Formula & Symmetry & Theory & Result \\
\hline
CaInSb & No. 63 & r2SCAN+rVV10 & elongation ratio of the Wulff shape 1.05; Wulff shape flatness 1.27; fraction of the Wulff shape covered by the predominant {hkl} family 35 %; average surface energy γ_avg of the Wulff particle 0.67 J m-2; energy of formation for a particle 5 nanometres in size -0.620 eV per atom; sphericity of the Wulff shape 0.90 \\
ThHfN2 & No. 166 & r2SCAN meta-GGA & elongation ratio of the Wulff shape 1.03; Wulff shape flatness 1; fraction of the Wulff shape covered by the predominant {hkl} family 86 %; average surface energy γ_avg of the Wulff particle 1.487 J m-2; energy of formation for a particle 5 nanometres in size -1.614 eV per atom \\
K2AuZn & No. 160 & r2SCAN+rVV10 & elongation ratio of the Wulff shape 1; Wulff shape flatness 2.65; fraction of the Wulff shape covered by the predominant {hkl} family 54 %; average surface energy γ_avg of the Wulff particle 0.23 J m-2; energy of formation for a particle 5 nanometres in size -0.064 eV per atom; sphericity of the Wulff shape 0.80 \\
Li3Ga(BO3)2 & P-1 & r2SCAN meta-GGA & elongation ratio of the Wulff shape 1.744; Wulff shape flatness 1.97; fraction of the Wulff shape covered by the predominant {hkl} family 56 %; average surface energy γ_avg of the Wulff particle 0.51 J m-2; energy of formation for a particle 5 nanometres in size -2.383 eV per atom; sphericity of the Wulff shape 0.74 \\
double perovskite Ca2ScSbO6 & - & r2SCAN meta-GGA & elongation ratio of the Wulff shape 1.03; Wulff shape flatness 1.01; fraction of the Wulff shape covered by the predominant {hkl} family 23 %; average surface energy γ_avg of the Wulff particle 1.462 J m-2; energy of formation for a particle 5 nanometres in size -2.824 eV per atom; sphericity of the Wulff shape 0.93 \\
lead phosphate (Pb3(PO4)2) & No. 15 & r2SCAN meta-GGA & elongation ratio of the Wulff shape 1; Wulff shape flatness 1.46; fraction of the Wulff shape covered by the predominant {hkl} family 35 %; average surface energy γ_avg of the Wulff particle 0.36 J m-2; energy of formation for a particle 5 nanometres in size -2.021 eV per atom; sphericity of the Wulff shape 0.892 \\
Er4P3Te & No. 194 & r2SCAN meta-GGA & elongation ratio of the Wulff shape 1; Wulff shape flatness 1.09; average surface energy γ_avg of the Wulff particle 1.23 J m-2; energy of formation for a particle 5 nanometres in size -1.621 eV per atom; sphericity of the Wulff shape 0.95; A({0001})/A_total from the Wulff construction 14.1 % \\
BiNi2Te2 & P63/mmc & r2SCAN+rVV10 & elongation ratio of the Wulff shape 1; Wulff shape flatness 2.83; fraction of the Wulff shape covered by the predominant {hkl} family 55 %; average surface energy γ_avg of the Wulff particle 0.49 J m-2; energy of formation for a particle 5 nanometres in size -0.077 eV per atom; sphericity of the Wulff shape 0.78 \\
LaZrN2 & R-3m & r2SCAN+rVV10 & elongation ratio of the Wulff shape 1.04; Wulff shape flatness 1; fraction of the Wulff shape covered by the predominant {hkl} family 93 %; average surface energy γ_avg of the Wulff particle 1.33 J m-2; energy of formation for a particle 5 nanometres in size -1.666 eV per atom; sphericity of the Wulff shape 0.83 \\
ScCoSn & No. 62 & r2SCAN meta-GGA & elongation ratio of the Wulff shape 1.16; Wulff shape flatness 1.12; fraction of the Wulff shape covered by the predominant {hkl} family 37 %; average surface energy γ_avg of the Wulff particle 1.323 J m-2; energy of formation for a particle 5 nanometres in size -0.254 eV per atom; sphericity of the Wulff shape 0.93 \\
Li2ScIn2 & No. 139 & r2SCAN meta-GGA & elongation ratio of the Wulff shape 1; Wulff shape flatness 1.705; fraction of the Wulff shape covered by the predominant {hkl} family 42 %; average surface energy γ_avg of the Wulff particle 0.66 J m-2; energy of formation for a particle 5 nanometres in size -0.301 eV per atom; sphericity of the Wulff shape 0.87 \\
CaNbO3 & Pnma & r2SCAN meta-GGA & elongation ratio of the Wulff shape 1.03; Wulff shape flatness 1.08; fraction of the Wulff shape covered by the predominant {hkl} family 18.7 %; average surface energy γ_avg of the Wulff particle 1.37 J m-2; energy of formation for a particle 5 nanometres in size -2.929 eV per atom; sphericity of the Wulff shape 0.96 \\
WNi2 & No. 71 & r2SCAN meta-GGA & elongation ratio of the Wulff shape 1.01; Wulff shape flatness 1.08; fraction of the Wulff shape covered by the predominant {hkl} family 37 %; average surface energy γ_avg of the Wulff particle 2.92 J m-2; energy of formation for a particle 5 nanometres in size 0.245 eV per atom; sphericity of the Wulff shape 0.94 \\
Ti3NiN & No. 63 & r2SCAN meta-GGA & elongation ratio of the Wulff shape 1.05; Wulff shape flatness 1.04; fraction of the Wulff shape covered by the predominant {hkl} family 35 %; average surface energy γ_avg of the Wulff particle 2.34 J m-2; energy of formation for a particle 5 nanometres in size -0.824 eV per atom; sphericity of the Wulff shape 0.94 \\
Fe8Ni & No. 139 & r2SCAN meta-GGA & elongation ratio of the Wulff shape 1; Wulff shape flatness 1.019; average surface energy γ_avg of the Wulff particle 2.55 J m-2; energy of formation for a particle 5 nanometres in size 0.185 eV per atom; sphericity of the Wulff shape 0.97 \\
ZrRh3B & No. 221 & r2SCAN meta-GGA & elongation ratio of the Wulff shape 1; Wulff shape flatness 1; average surface energy γ_avg of the Wulff particle 2.259 J m-2; energy of formation for a particle 5 nanometres in size -0.559 eV per atom; sphericity of the Wulff shape 0.98 \\